Computed values

isolated system of one neutral lanthanum atom and one neutral platinum atom, lowest-energy electronic solution found, vs. two non-interacting atoms by scalar-relativistic LDA (remark: not checked against measurements) → potential energy of interaction with the atoms 0.4 Å apart 9142.5 eV, potential energy of interaction with the atoms 0.45 Å apart 6381.3 eV, potential energy of interaction with the atoms 0.5 Å apart 4603.0 eV, potential energy of interaction with the atoms 0.6 Å apart 2535.0 eV, potential energy of interaction with the atoms 0.7 Å apart 1447.3 eV, potential energy of interaction with the atoms 0.8 Å apart 864.7 eV
SeZn [F4̄3m, No. 216], Sb replacing Se at the coherent twin interface with (111) twin plane, ortho-twin, in the -1 charge state by r2SCAN → Bader charge on Sb at the site closest to the fault plane -0.51 e, d_min(Sb–X) at the site nearest the fault plane, X = any neighboring atom 2.505 angstrom, antimony Bader net charge away from the fault (bulk-like site) -0.51 e, dNN(Sb) far from the fault 2.504 angstrom
beta-N₄Si₃, point defect Oᵢ, charge +1, spin 1/2, about C1 symmetry, nucleus: Si with 4 N at 1.69 to 1.80 Å, 1.8 Å from the atom with the most spin, the higher in isotropic coupling's size of 2 such by HSE06 → Voronoi spin population of the atom -0.005 electrons, site-projected net spin of s character (PAW sphere) -0.002 electrons, p contribution to the site's PAW-sphere spin magnetisation -0.006 electrons, integrated d spin density inside the atomic PAW sphere 0.001 electrons
gold interstitial in amorphous Pd₇₈Cu₆Si₁₆, geometry-optimized from the largest cavities, site average by RPBE on r2SCAN geometries (remark: not checked against measurements; a learned potential made the glass) → insertion energy relative to bulk Au 0.54 eV
TiN(111) + 1 ML O (next-layer N sites) + 1/3 ML H (on O), reaction butanal → C4H7O* + H* (by C-H scission), lateral cell area: 0.93 nm² by r2SCAN+rVV10 → Bader atomic charge of the C atom taking part in the reaction, at the transition state 1.10 e, Bader atomic charge of the H atom taking part in the reaction, at the transition state 0.48 e
WCl₅···N₂H₄ precursor complex on the gas-phase protolysis pathway to W(NH₂NH)Cl₄ + HCl, doublet state by ωB97X-D3(BJ) → entropy with respect to the infinitely separated reactants (298 K, 1 bar) -159.5 J/(mol K), Hirshfeld group charge Q of the atoms originating from the first reactant -0.25 e, Nα − Nβ on the first reactant fragment 1.00
Al₂O₃ on gallium-terminated (001) GaSb, mean line of the regular Al atoms inside the amorphous Al2O3 in a stack by r2SCAN ΔSCF on HSE06 geometries (remark: one small model of the interface) → Al 2p CEBE relative to Ev of GaSb, calibrated using a single measured line 75.49 eV
a-InGaZnO₄ (cooling rate 3 K/ps), 24 Zn atoms, pristine structure from quench run 7 by HSE06 on r2SCAN geometries (remark: such values missed their lab check; a learned potential made the glass) → absolute zinc-67 quadrupolar coupling C_Q averaged over all zinc atoms 21.6 MHz, average absolute nuclear quadrupole coupling constant (C_Q) of ⁶⁷Zn for the 21 sites with 4-fold oxygen coordination 22.5 MHz, average absolute nuclear quadrupole coupling constant (C_Q) of ⁶⁷Zn for the 3 sites with 5-fold oxygen coordination 15.7 MHz
amorphous SiO₂ with an OH coverage of 4.1 nm⁻², etch step (*O)2SiF2 + H2O(g) → (*O)SiF2(OH) + *OH (H2O breaking the Si-O back bond), Si site with initial d(Si–F) = 1.58, 1.58 Å and d(Si–O) = 1.59, 1.61 Å, 1.45 nm² supercell by RPBE//r2SCAN+rVV10 (remark: not checked against measurements; one patch of a glass that a learned potential made; one site of one small amorphous model; the reference surface relaxed to a lower form; the surface is metastable, as it has a lower form) → E_ads before reaction (negative = bound) 0.11 eV, energy of reaction, separated reactants to product 0.12 eV, energy of reaction at the most stable site found, referenced to the separated reactants -0.35 eV
Ru(0001), with a quarter layer of O in hcp hollows (2×2), surface O atom (bonded to Ru, and to Si of the adsorbate; 0.8 Å above the adsorbate-free surface's top heavy atom) beside reacted SiH3Cl (split into ClHSi (on O and Ru) and 2 × H (on Ru)), coverage 0.99 per nm² by PBEsol ΔSCF on r2SCAN+rVV10 geometries (remark: its lab check passed, but had no case like this; other products may be lower) → O 1s BE (vs. EF, one-point calibration to experiment) 529.48 eV
atomic Cl(ads) layer on ZrSi₂(021) (Si-term., c < a < b), simulation cell of 0.92 nm² in the surface plane by rev-vdW-DF2 (remark: not checked against measurements; the surface itself rearranges; lies above a mixture of thinner and denser layers in rev-vdW-DF2) → adlayer formation energy per adsorbate at 7.6/nm², with gas-phase Cl₂ as the reference state -2.10 eV
otherwise H-terminated Si(110), band of the bend of H bonded to two Si (one mode per cell) at the reacting site after the step SiH2Cl* → SiH* + HCl(g) (at two bonded surface atoms (Si-SiH2Cl and Si-H)), lateral cell size 1.3 nm² by r2SCAN+rVV10 (remark: not checked against measurements; this method's intensities are noisy on Si and Ge, and weak ones by twofold or more; the product may have lower forms) → IR intensity per cell with the field normal to the surface 2.4 km/mol
aniline adsorbed on bare anatase TiO2(101), molecularly adsorbed at 0.86 per nm² by r2SCAN+rVV10 → shortest interfacial N-Ti bond, adsorbate N to substrate Ti 2.34 angstrom, largest adsorption-induced change in C-N bond length 0.042 angstrom, largest adsorption-induced change in N-H bond length 0.012 angstrom, largest change in carbon-carbon bond length on adsorption -0.010 angstrom
gaseous WMe5, name: pentamethyltungsten by ωB97M-V without VV10//ωB97X-D3(BJ) → permanent dipole moment 1.67 D
anatase-type TiO₂ doped with 2 Ti-site Y and 2 O-site Cl per 8 formula units, space group P1̄, lowest-energy configuration sampled, fully relaxed at zero pressure by r2SCAN+rVV10 (remark: not checked against measurements; functionals give different forms of the anatase cell) → normalized projection of the VBM onto O atoms 0.94, CBM Ti fraction 0.96
Ru in the symmetric tilt Σ3(111)/[11̄0] GB of fcc Rh, A = 0.75 nm² per solute by RPBE (remark: only its sign in r2SCAN was checked against measurements) → Rice-Wang embrittlement energy per solute atom, signed negative for embrittlers and positive for cohesion enhancers, solute at its lowest-energy site on either fracture surface -0.07 eV
MoSi₂ [I4/mmm, No. 139], vacancy-mediated migration of gold, Si sublattice, paired with V_Si, rich limits at the elemental references or the onset of spontaneous vacancy formation, other compounds not considered by PBEsol on r2SCAN geometries (remark: the same calculation in r2SCAN missed its lab check; may not be converged with the cell's size; diffusion in real samples may be far faster) → diffusion activation energy at the equilibrium vacancy concentration under Mo-rich conditions 2.57 eV, diffusion activation energy at the equilibrium vacancy concentration under Si-rich conditions 3.47 eV
Ru₂Si [Pnma, No. 62], r2SCAN-optimized geometry with lattice parameters b < a < c by r2SCAN + spin-orbit coupling → G/A (ballistic) across (111) 0.612 ×10¹⁵ S/m²
the aqueous cleavage of the Si-N bond of SiF3-NHSi(OH)3 (a cluster model of silicon nitride) by OH⁻, 3 further explicit waters, etchant at 1 mol/L, associative path by PBE0-D3(BJ)/SMD//B3LYP-D4 (remark: this method missed its lab check) → Gibbs free energy of the third intermediate (adduct) relative to the separated reactants at 25 °C -74.5 kJ mol⁻¹, Gibbs free energy of the fourth transition state (Si-N bond cleavage) relative to the separated reactants at 25 °C -61.2 kJ mol⁻¹, ΔG(separated reactants → product complex) at 25 °C -104.3 kJ mol⁻¹
isolated system of one neutral yttrium atom and one neutral antimony atom, vs. Ecm, classical scattering on the repulsive part of V(r), lowest state found by scalar-relativistic PBE0 (remark: not checked against measurements) → diffusion cross section at 100 eV 5.53 Å², diffusion cross section at 300 eV 3.40 Å², diffusion cross section at 1000 eV 1.86 Å², diffusion cross section at 3000 eV 0.992 Å²
Mo(110), with half a layer of O in threefold hollows (2×1), C atom (in C4H10Al; bonded to 2 H, C and Al; one of 2 alike) of reacted AlEt3 (split into C4H10Al (on O) and C2H5 (on Mo)), coverage 0.89 per nm² by RPBE ΔSCF on r2SCAN+rVV10 geometries (remark: its lab check passed, but had no case like this; other products may be lower) → C 1s BE (vs. EF, one-point calibration to experiment) 283.25 eV
monoclinic β-Ga₂O₃ (C2/m) with 2.5% of the Ga atoms replaced by Sn (9.5×10²⁰ cm⁻³), periodic array of neutral dopants, site beside 6 O, at the undoped r2SCAN lattice by r2SCAN (remark: the same calculation in HSE06 missed its lab check) → change in the electron optical mass on including SOC (rigid bands of the undoped host filled with as many electrons) 0.0 %
Mo_6 on clean α-Al₂O₃(0001), no chemical reaction with the support by PBEsol (remark: the same calculation in r2SCAN+rVV10 missed its lab check; the flat form isn't level) → energy of the heaped or upright form less the flat-lying form -0.18 eV
gas-phase reaction GaH2(NEtMe) → GaH + HNEtMe by ωB97M-V//PBE0-D3(BJ) (remark: not checked against measurements) → enthalpy change of the reaction at 298 K 107.0 kJ mol⁻¹, Gibbs energy change on reaction at 298 K and 1 bar 64 kJ mol⁻¹, Gibbs energy change on reaction at 500 K and 1 bar 35 kJ mol⁻¹, Gibbs energy change on reaction at 700 K and 1 bar 7 kJ mol⁻¹
a free-standing (001) film of 6 cation layers cut from tetragonal (P42/nmc) ZrO2, indexed on a 3.6 × 3.6 × 5.2 Å cell, with 2 NH3 taken up on each face per 26 Å² cell by r2SCAN+rVV10 (remark: not checked against measurements; it may have no barrier to the lower form; only metastable) → interlayer spacing between cation layers 1 and 2 (numbered from the surface, averaged over both faces) 2.742 angstrom, interlayer spacing between cation layers 2 and 3 (numbered from the surface, averaged over both faces) 2.627 angstrom, interlayer spacing between cation layers 3 and 4 (numbered from the surface, averaged over both faces) 2.623 angstrom
the reaction CH3C(CH)OH* → CH3C(CH)O* + H* on Ir(111) by optB88-vdW//rev-vdW-DF2 (remark: the same calculation in rev-vdW-DF2 missed its lab check) → activation energy from the adsorbed reactant 0.54 eV
amorphous oxide of In and Zn in the atomic ratio 1:3, In atom (bonded to 4 O; to 5 O without the defect; 2.16 Å from the defect) at an O vacancy holding two H (charge +2; as one H on metal and a hydroxyl; the missing O was bonded to 3 In and 1 Zn; nearest metals Zn at 2.1 Å, In at 2.1 Å, In at 2.2 Å, In at 2.7 Å and Zn at 2.8 Å) by r2SCAN (remark: not checked against measurements; a learned potential made the glass; without the cell's charged background, about 0.2 eV higher per unit of positive charge; with the core hole its sign may differ) → initial-state contribution to the In 1s binding energy shift from the average over In atoms in the defect-free film 0.40 eV, initial-state ΔBE(In 1s) vs. the same atom without the defect 0.23 eV
α-OSn, point defect Rh_Sn by HSE06 → r_min(Rh–O), charge state q = 0 1.96 angstrom, off-center distance of the Rh dopant, charge state 0 0.76 angstrom, r_min(Rh–O), charge state q = -1 2.05 angstrom, off-center distance of the Rh dopant, charge state -1 0.92 angstrom
Si dangling bond (backed by two Si and one O) with Al in place of the Si near the interface of HfO2/SiO2 on Si(001), depth 0.6 Å in the Si, upper (001) face against SiO₂, interface 1 by r2SCAN (remark: one site in one model; shallow levels aren't counted) → q for all EF within the Si band gap 0.00 e
regular In–O bond near the interface between amorphous In₂O₃ and amorphous HfO₂ on top of it, 0.5 Å into the amorphous In2O3 from interface 1, total charge 0, reaction: among the atoms of In-O + H2, a step that breaks In-O, In-O, In-O, In-O, In-O, In-O and H-H and forms In-O, In-O, In-O, In-H, In-H, In-O, In-O, In-O and O-H by RPBE (remark: one path at one site in one model; a more direct path may be much lower; not checked against measurements) → Ea (forward) 0.89 eV, ETS − EFS 1.21 eV
Hf₀.₅Zr₀.₅O₂:Ce (Pca2₁, Ce on 6.25% of cation sites), biaxially strained (0%) (111) film, single Hf₁₅Zr₁₅Ce₂O₆₄ SQS, coherent polarization reversal by exchange of the polar and nonpolar spacer layers by r2SCAN+rVV10 → mean anion displacement between the two polarization states, relative to the cations 0.557 angstrom, average dynamical charge per anion along the switching path -1.95 e
water-induced Ge–Ge bond scission in the Ge(GeH₃)₂F-GeH₃ cluster model of germanium in aqueous solution, direct reaction in pure water with 3 more waters included explicitly, no intermediate adduct by LC-ωPBE-D3(BJ)/SMD//B3LYP-D4 (remark: this method missed its lab check) → G_rel of the reactant complex (RC) at 25 °C, with the infinitely separated reactants set to zero 18.1 kJ mol⁻¹, Gibbs energy of the transition state relative to the separated reactants (Ge-O forms, Ge-Ge breaks and H transfer, 25 °C) 165.3 kJ/mol, ΔG(separated reactants → product complex) at 25 °C 12.6 kJ mol⁻¹